Compound	Symmetry	Case	Theory	Remark	Result
single Pd adatom on a free monolayer of MoS2, with one top S in 16 missing	-	before reaction with the surface	HSE06+D3(BJ)//r2SCAN+rVV10	the same calculation in r2SCAN+rVV10 missed its lab check	−E_ads, relative to the free atom (positive for stable adsorption) 4.32 eV
amorphous phase of GeS2	-	reaction Ge-S + H2 → Ge-H + H-S of one molecule with one Ge-S bond, breaking one 2.25 Å bond, chosen for its low saddle-point energy, between an attacked Ge with 4 S ligands and a leaving S linking 2 Ge at an angle of 104°	r2SCAN+rVV10	a learned potential made the glass; other bonds change too; the molecule is no longer intact at the start; includes a lasting rearrangement of the glass	ZPVE contribution to the reactant-complex energy (w.r.t. the infinitely separated molecule and glass) 0.02 eV
Li atom dissolved interstitially in amorphous TiSi	-	optimized from starting points in the largest free-volume pockets, avg. over sites	r2SCAN meta-GGA	not checked against measurements; a learned potential made the glass	solution energy with bulk lithium as the reference state 0.49 eV
amorphous GaZnO_x (Ga/Zn = 1/2)	-	Ga atom (bonded to 4 O; 3.35 Å from the defect) at interstitial H (charge -1; as H on metal; nearest metals Zn at 1.7 Å, Ga at 1.7 Å, Ga at 2.7 Å, Zn at 2.8 Å and Zn at 3.1 Å)	r2SCAN meta-GGA	such values missed their lab check; a learned potential made the glass; usually not the lowest form at this charge	⁷¹Ga quadrupole coupling constant (C_Q) -16.1 MHz; asymmetry parameter of the nuclear quadrupole interaction 0.66
surface reaction SiI3CH3(a) → CH3(a) + SiI3(a) on ZrSi2(021) terminated by Si (cell with c < a < b)	-	-	harmonic transition-state theory on RPBE//rev-vdW-DF2	the path may rise further; only an estimate, as no saddle converged; further bonds break past the saddle	log10 of the site-normalized backward rate constant in s⁻¹ at unit coverages, 300 °C 3.1; log10 of the probability of reaction per surface impingement from the gas at 300 °C -11.4
amorphous SiO2 surface bearing 4.1 OH groups per nm²	-	reaction O-H* + O-GeI3* → (O)2GeI2* + HI (later ligand exchange; following O-H* + GeI4 → O-GeI3* + HI; the grafted Ge is bonded to one O of the surface), slab model with a 1.45 nm² lateral cell	r2SCAN+rVV10	one patch of a glass that a learned potential made	zero-point correction to the activation barrier -0.05 eV; zero-point vibrational energy (ZPVE) correction to the reaction energy for forming the separated products -0.15 eV
interstitial In atom in the vicinity of the a-HfO2/a-In3GaZn2O8 interface	-	0.5 Å from interface 1 on the a-HfO2 side, q = +3: 5 O neighbours, q = +1: 5 O + 1 Zn neighbours	r2SCAN meta-GGA	one site in one model; shallow levels aren't counted; includes a wider rearrangement of the stack; the defect moves or rebonds away from this site	thermodynamically stable charge state for all Fermi levels in the gap of amorphous In3GaZn2O8 3 e
clean (0001) surface of ruthenium	-	band of the antisymmetric Ti-Cl stretch of Cl bonded to Ru and Ti (one mode per cell) at the reacting site before the step TiCl2* → TiCl* + Cl* (earlier: TiCl4 dissociates at its bond to Cl, then the fragment gives Cl to the face), computational cell 1.0 nm² in area	r2SCAN+rVV10	-	avg. bond length (stretching bonds) 2.329 Å; Cartesian force constant of the bonded pair projected onto the bond axis 7.3 eV/Å²
H-terminated 2×1 diamond(100) surface (one H per dimer atom) carrying 2.0 adsorbed HF per nm²	-	periodic surface cell, 1.01 nm² in area	r2SCAN+rVV10	a rebuilt layer, which a real surface needn't reach; from a provisional projection	average F–C ICOHP of added F bonded to 1 C -10.26 eV; average F–C ICOBI of added F atoms coordinated to 1 C 0.79
Si2H6 adsorbed on Si-terminated tetragonal MoSi2(112) precovered with 1.8 C6H6 per nm²	-	slab area 1.65 × 10⁻¹⁴ cm² per cell	RPBE//rev-vdW-DF2	the same calculation in rev-vdW-DF2 missed its lab check on clean surfaces; the clean surface's cell may differ in width	change in adsorbate binding energy from the clean surface (positive = weakened, negative = strengthened) 0.07 eV
wurtzite GaN	#186	Ga-site Fe adjacent to F in an interstitial position, charge -1, spin 5/2, about Cs symmetry, nucleus: Ga with 4 N at 1.90 to 1.96 Å, 3.2 Å from the atom with the most spin, mean of 2 alike	PBEsol on HSE06 geometries	the isotropic part lacks core polarization	Fermi contact term for ⁶⁹Ga 7.69 MHz; Ga-69 dipolar hyperfine constant A_dip (A∥ = A_iso + 2A_dip) 0.98 MHz
aqueous-phase [Co(C2H7NO)2(H2O)2]3+	-	octahedral, singlet, ligand bound by 2 alcohol OH and 2 amine N, protonated at coordinated alcohol O ×2; ligand, in any protonation state: ethanolamine	ωB97M-V/SMD//B3LYP-D4 with no outer waters	-	lowest Wiberg bond order from Co to the ligand's alcohol OH 0.28; highest Wiberg bond order from Co to the ligand's alcohol OH 0.35; lowest Co–N(amino) Wiberg bond order 0.50; highest Wiberg bond order from Co to the ligand's amine N 0.52; lowest Co–O(H2O) WBI 0.27; maximum cobalt–water bond order (Wiberg) 0.34
product complex of the gas-phase abstraction Sc(Me-amd)3 + OH → Sc(CH3NC(CH3)NCH2)(Me-amd)2 + H2O	-	doublet; Me-amd: N,N'-dimethylacetamidinate	ωB97X-D3(BJ)	-	entropy relative to the separated reactants at 298 K and 1 bar -152.3 J/(mol K); Sc–O bond length (additional bond between the reactants) 2.29 Å; Mayer bond order (MBO) of the additional Sc–O bond linking the reactants 0.49; net Hirshfeld charge on the first reactant moiety 0.09 e; α minus β electron population on the first reactant's atoms 1.00
Ir	Fm-3m	cleavage through a sheet of Pd on Ir sites in the (111) plane, 3.91 Pd per nm² or 1 per 4 primitive cells of the plane, neutral cell, cut between atomic planes 2.22 Å apart	r2SCAN meta-GGA	-	ideal work of separation (rigid, fully separated) 4.821 J/m²
polar orthorhombic Hf0.5Zr0.5O2 (space group Pca2_1) with 6.25% of the cations replaced by Y and 6.25% by Ta	-	(001) growth plane, +2% biaxial strain, disorder represented by a single quasi-random Hf14Zr14Y2Ta2O64 supercell	r2SCAN+rVV10	-	mean bond length around O 2.145 Å
encounter complex of Ru(C6H6) and PH3 en route to the oxidative-addition product RuH(C6H6)(PH2) in the gas phase	-	spin triplet	ωB97X-D3(BJ)	-	net Hirshfeld charge on the first reactant moiety -0.03 e; α minus β electron population on the first reactant's atoms 1.82
one S atom on free-standing monolayer h-BN with a four-atom hole (one N and its three neighbours) whose 6 rim atoms are replaced by O	-	where it lands	r2SCAN+rVV10	within the noise	highest harmonic vibrational frequency of the guest (sheet fixed) 66 cm-1; 2nd highest harmonic wavenumber of the guest with the sheet frozen 52 cm-1; 3rd highest harmonic vibrational frequency of the guest (sheet fixed) 31 cm-1
aqueous equilibrium [Ce(H2O)9]⁴⁺ + C6H5O7³⁻ ⇌ [Ce(C6H5O7)(H2O)5]⁺ + 4 H2O	-	ligand, in any protonation state: citrate	ωB97M-V/SMD//B3LYP-D4 with no outer waters	this method missed its lab check; the method's mean absolute error on like measurements is 9.3 log units	log10 of the association constant at 25 °C 42.7; standard Gibbs energy of reaction (ΔrG°) at 25 °C -243.6 kJ/mol
amorphous In-Ga-Zn-O (In:Ga:Zn = 5:1:6)	-	O atom (bonded to 2 In and 1 Ga; 3.45 Å from the defect) at interstitial H (charge -1; as a hydroxyl; nearest metals Zn at 2.6 Å, In at 2.7 Å, Ga at 2.8 Å, Zn at 2.8 Å and In at 2.8 Å)	LAK on r2SCAN geometries	such values missed their lab check; a learned potential made the glass; it may ionize in a larger cell; metals trap two of the electrons, and in HSE06 such forms are almost never as stable as charge +1	¹⁷O QCC (C_Q) 6.14 MHz
C on Si's site with added H near the interface of nitrided SiO2 on the polar faces of 4H-SiC	-	0.7 Å into the 4H-SiC from interface 1, the Si face, (0001), of 4H-SiC against nitrided SiO2	r2SCAN meta-GGA	one site in one model; the passivant doesn't stay bonded at the defect; the same calculation in HSE06 missed its lab check	Et − Ev (+1/0), 4H-SiC 1.14 eV; Et − Ev (0/-1), 4H-SiC 2.08 eV
(111) face of bare nickel	-	ordered monolayer of the carboxylic acid C13H23F3O2 (R-COOH → RCOO* + ½ H2, R = 12,12,12-trifluorododecyl), 4.81 molecules/nm², 1 per cell	optB88-vdW on rev-vdW-DF2 geometries	this kind of calculation missed its lab check; such changes were mostly too negative; noisy by about 0.05 eV	work function change upon coating 0.07 eV
F-43m InP with [Ga_In] = 1.2×10²¹ cm⁻³ (6.25% of In sites)	-	without spin-orbit coupling, r2SCAN+rVV10 cell size and shape kept as before doping, periodically spaced neutral dopants	HSE06 on r2SCAN geometries	not checked against measurements	v_doped/v_undoped (conduction band velocity, supercell folding corrected, at the filling level for one electron per dopant) 1; unfolded conduction-band spectral weight at the Fermi level expected for one electron per dopant 96 %; fraction of conduction-band weight on gallium at the level one electron per dopant would fill to 4.9 %; projected weight of the undoped conduction band on the atom to be replaced, at the level one electron per dopant would reach 3.5 %
Al2O3(0001) (α phase, clean surface)	-	Cl atom (bonded to Al, and to Al of the surface; one of 2 alike) of intact adsorbed AlMeCl2, adsorbate coverage of 0.73 per nm²	HSE06 ΔSCF on r2SCAN+rVV10 geometries	its lab check passed, but had no case like this	Cl 2p3/2 binding energy (referenced to the vacuum level of the adsorbate-free surface, calibrated to one measured line) 204.90 eV
ordered Hf0.5Zr0.5O2	#7	Zr-site Al adjacent to Hf-site Ti, polar orthorhombic phase, Hf and Zr in alternate (001) planes, charge 0, spin 1/2, about C1 symmetry, nucleus: Zr with 7 O at 2.03 to 2.30 Å, 3.69 Å from the atom with the most spin	PBEsol on HSE06 geometries	a lower, rearranged state exists; the sign means little, as η is near 1	quadrupole interaction constant eQV_zz/h for zirconium-91 19.7 MHz
amorphous GaZnO_x (Ga/Zn = 5/1)	-	Ga atom (with a share of the trapped electrons; neighbours O at 1.86 and 1.98 Å; H at 1.63 Å; nearest metal Ga at 2.56 Å; 1.62 Å from the defect) at an O vacancy with one H 2.9 Å away (charge -1; as H on metal; the missing O was bonded to 3 Ga; the metals nearest to the vacant site are Ga at 1.5 Å, Ga at 1.6 Å, Ga at 2.1 Å, Ga at 3.1 Å and Ga at 3.5 Å)	r2SCAN meta-GGA	not checked against measurements; a learned potential made the glass; metals trap two of the electrons; without the cell's charged background, about 0.2 eV higher per unit of positive charge; with the core hole its sign may differ	Ga 1s BE shift (initial state only) vs. mean Ga BE of the defect-free film -0.03 eV; initial-state Ga 1s core-level shift (CLS) from the same atom's binding energy in the pristine structure -0.26 eV
amorphous InGaO_x (In/Ga = 1/5)	-	O atom (bonded to 3 Ga; 3.13 Å from the defect) at an O vacancy holding one H (charge -1; as H on metal; the missing O was bonded to 3 Ga; nearest metals Ga at 1.8 Å, Ga at 1.8 Å, Ga at 2.6 Å, Ga at 3.4 Å and Ga at 3.5 Å)	r2SCAN meta-GGA	such values missed their lab check; a learned potential made the glass; metals trap two of the electrons, and in HSE06 such forms are almost never as stable as charge +1; includes a lasting rearrangement of the glass	¹⁷O QCC (C_Q) 6.31 MHz; asymmetry parameter of the nuclear quadrupole interaction 0.12
RuSi	#221	uniaxial strain εzz, z ⊥ (110), εxx = εyy = εxy = 0	r2SCAN meta-GGA	past the first instability in r2SCAN	true tensile stress at 27% strain 35.4 GPa
Mg on Al's site in a stack of amorphous Al2O3 between Mo(110) electrodes with 6.2 more O per nm²	-	9.4 Å from the electrode's outer plane at interface 2, in the amorphous Al2O3, at a site bonded to 4 O, 8.9×10¹³ per cm²	HSE06 hybrid DFT	one site in one model	formal charge state of the defect at the electrode's EF -1 e; number of electrons transferred from the defect to the electrode (Bader) -0.45; length of the shortest bond formed by the Mg atom, with O 1.850 Å; qB(Mg), the net Bader charge 1.74 e
interstitial hydrogen near the interfaces of a HfO2/SiO2 bilayer dielectric on Si(001)	-	1.3 Å into the amorphous SiO2 film, measured from interface 1 (top (001) surface of Si in contact with SiO2), bonds to Si: 1 at charge +1, 1 at charge -1	HISS	one site in one model; its rebonding leaves an atom further out short of a bond; not converged with the cell's size; the same calculation in HSE06 missed its lab check	thermodynamic charge-state transition energy (+1/-1) from the top of the silicon valence band 0.36 eV
clean (110) surface of tungsten	-	band of the rock of CH3 bonded to N (the 2nd highest in wavenumber of 3 such; one mode per cell) at the reacting site after the step SiMe3(NMe2) → SiMe3* + NMe2*, computational cell 1.1 nm² in area	r2SCAN+rVV10	such values missed their lab check in r2SCAN+rVV10; the product may have lower forms	harmonic frequency 1125 cm-1; harmonic freq. (deuterated, H → D) 914 cm-1
amorphous In-Ga-Zn-O (In:Ga:Zn = 2:1:3)	-	O atom (neighbours Zn at 1.90 Å (which has 4 O), Zn at 1.92 Å (5 O), In at 2.17 Å (6 O), Zn at 2.50 Å (5 O)), defect-free quenched configuration #1, spectral broadening 1 eV, measured ZnO peak used as the energy calibration standard	r2SCAN with half a core hole	not checked against measurements; a learned potential made the glass	O K-edge absorption cross section at the 1st of 2 peaks 0.74 Mb; O K-edge XAS intensity at the top of peak 2 of 2 (as a cross section) 0.94 Mb
amorphous InZnO_x (In/Zn = 1/2)	-	Zn atom (bonded to 4 O; 2.65 Å from the defect) at interstitial H (charge -1; as a hydroxyl; nearest metals Zn at 2.5 Å, Zn at 2.6 Å, Zn at 2.7 Å, Zn at 2.8 Å and Zn at 2.9 Å)	r2SCAN meta-GGA	not checked against measurements; a learned potential made the glass; it may ionize in a larger cell; metals trap two of the electrons, and in HSE06 such forms are almost never as stable as charge +1; includes a lasting rearrangement of the glass; without the cell's charged background, about 0.2 eV higher per unit of positive charge; with the core hole its sign may differ	Zn 1s BE shift (initial state only) vs. mean Zn BE of the defect-free film 0.81 eV; initial-state Zn 1s core-level shift (CLS) from the same atom's binding energy in the pristine structure 0.37 eV